Calculated properties

With SCAN+rVV10, we obtain for Ga3InSTe3 (P3m1) an E_form of -0.42 eV per atom.